Computed values

## W(110) [Im-3m]/TiW(110) [Fd-3m] [bcc (110)] interface
r2SCAN+rVV10 results
work of separation (WoS): 6.94 J m⁻²
d_min (film–substrate): 2.72 Å
work function of the film minus that of the substrate: 0.313 eV

## InGaN2(100) [Pmc21] [wurtzite (11-20)] grown on Ge(110) [Fd-3m], coincidence cell 2
r2SCAN+rVV10 with HSE06 band edges results
barrier height for holes going from the film to the substrate: -1.56 eV
barrier height for electrons going from the substrate to the film: -0.637 eV